First-principles data

At the PBEsol+DMFT level, the (110) surface plane of cubic MgNbCo₂ (space group Fm-3m) (10.6 Å film) shows a largest lasting magnetic moment of any d shell in the paramagnetic regime of 0.359 μB, a maximum equal-time d-shell moment of 1.806 μB and a quasiparticle mass enhancement 1/Z of 1.526.
At the DFT-PBEsol level, a Ga-on-Hf substitution (Ga_Hf) in trigonal HfB₂ (space group P-3m1) (1 in 18) (remark: doubtful: the k-mesh, or the interpolation on it, may be too coarse) shows a density of electronic states g(E) within roughly 0.4 eV on either side of the Fermi level of 0.084 states/eV per atom.